Co2La2B3C (P1); r²SCAN; mixing energy relative to LaCoC2 and LaCoB2 in the Cc structure: 2.131 meV atom⁻¹